First-principles data

formula  case  theory  remark  barrier to pass through the sheet from its deepest physisorption well [eV]
one HF molecule on free-standing monolayer h-BN with a 16-atom hole (four rings, fused as in pyrene) whose 10 rim atoms each carry one H  the relaxed defect's two sides differ, and one is called the upper  HSE06-D3(BJ) on r2SCAN+rVV10 geometries  r2SCAN+rVV10 missed its lab check on the few such cases measured; partly strain, at r2SCAN+rVV10's lattice constant  0.12